[PBEsol] clean Si(111)-2×2 with adatoms, band of the twist of SiH2 bonded to C and Si (mixed with the rock of CH3 bonded to Si; one mode per cell) at the reacting site after the step SiH3CH3(g) → SiH2CH3* + H* (at an adatom and the nearest rest atom (bare Si and bare Si)), 1.5 nm² surface cell (remark: the product may have lower forms): wave number (harmonic) = 580 cm-1
[r2SCAN+rVV10] amorphous SiO₂ with 4.1 OH/nm², band of the symmetric C-H stretch of CH3 bonded to Si (2 modes per cell) at the reacting site after the step O-H* + O-SiMe2(NMe2)* → (O)2SiMe2* + HNMe2 (earlier: SiMe2(NMe2)2 binds at O-H and loses NMe2 as HNMe2), 1.5 nm² surface cell (remark: such values missed their lab check in r2SCAN+rVV10; one small patch, and a learned potential made the glass; the product may have lower forms): intensity-weighted ⟨ν̃_harm⟩ = 3023 cm-1, anharmonic wavenumber estimated from a Morse potential = 2897 cm-1, harmonic wavenumber after deuteration (H → D) = 2173 cm-1
[RPBE at r2SCAN's lattice] monoclinic HfO2 (space group P21/c), Si on Hf's site next to Si on Hf's site, charge 0, C1 symmetry, local vibrational mode: the highest of 2, mainly a stretch of O-Si (remark: its lab check passed, but had no case like this): wave number within the harmonic approximation = 911 cm-1